Calculated properties

DFT-PBEsol predicts that CuZr4Hf (P4/mmm, #123) has a lowest optical phonon frequency at Γ (imaginary shown as negative) of 59.65 cm⁻¹, a phonon-limited basal-plane resistivity at 300 K of 63.78 uOhm cm, a phonon-limited electrical resistivity ρc at 300 K of 106.7 uOhm cm, an electron-phonon coupling parameter of 1.118 and an electron mean free path (EMFP) at 300 K of 1.867 nm.
DFT-PBEsol gives PtNb5 (C2/m, #12) a heat of formation of -0.25 eV per atom.